First-principles data

When the Ti4NiCd4 (001) surface [I4/mmm, tetragonal] is calculated with DFT (r2SCAN), the specific surface energy is 0.74 J/m². When C15 TiFe2 [Fd-3m, cubic] is calculated with DFT (r2SCAN), the crystal density is 6.67 g/cm3, the energy above the convex hull of competing phases is -70 meV per atom, the atomisation energy per atom is 4.89 eV atom⁻¹ and the Fermi-level density of states is 0.70 per eV per atom. When TiW7Si13N28 [R3, rhombohedral] is calculated with DFT (r2SCAN), the G-modulus is 71 GPa and the Young modulus is 174 GPa. We ran DFT (r2SCAN) on Ga5O7 [Pc] and found that its incompressibility is 139 GPa. When a neutral S vacancy defect in GdFeO3-type BaZrS3 is calculated with r2SCAN+rVV10, the change in total cell magnetization due to one vacancy is 0.00 μ_B. We ran DFT (r2SCAN) on the Hf3O (310) surface [Cmmm, orthorhombic] and found that its electron work function is 4.26 eV. When NaSr5GeSe5 [P2] is calculated with DFT (r2SCAN), the net magnetic moment μ is 0.00 μB per atom. When the (10-11) surface of BaAlGe [P-6m2] is calculated with DFT (r2SCAN) (remark: on the Ge side of (10−11), nearest to Ba and Ge), the activation barrier Ea for dissociative adsorption of NH3(g) calculated with the r2SCAN functional is 0.25 eV, the kinetic barrier to dissociation of surface-bound NH3 with the r2SCAN meta-GGA is 0.92 eV, the NH3 dissociation TS energy (r2SCAN) is 0.25 eV and the energy of dissociatively adsorbed NH3 with adjacent fragments, using the r²SCAN functional is -0.60 eV.